First-principles data

Calculations on Ga3AlP2Sb2 (Cmm2) (uniaxially strained by +4.5% along [001], zero transverse strain) with HSE yield a calculated smallest direct gap of 0.754 eV, an energy relative to the unstrained cell of 16.52 meV/atom and a uniaxial stress, positive in tension of 4.724 GPa.
With HSE, we obtain for Ti3TaN (Pm-3m) a density of states within about 0.2 eV of the Fermi level of 0.360 states/eV per atom, a shear modulus (Hill average) of 104.2 GPa, a Young's modulus (Hill average) of 265.3 GPa, an elastic constant C11 of 289.7 GPa, an elastic constant C12 of 147.5 GPa and an elastic constant C44 of 134.7 GPa.
Calculations on TlSe-type In0.5Ga0.5Te (-1% equibiaxial strain in (110)) with PET-MAD-S 1.6 (machine-learned potential) yield an energy relative to the unstrained cell of 0.854 meV/atom and a mean in-plane stress, positive in tension of -0.455 GPa.
Calculations on ordered Fe3Sn0.5Ge0.5 (P4/mmm) (at the lattice parameters of Fe6AlGe) with LDA (VWN) yield a calculated band gap of 0.0 eV.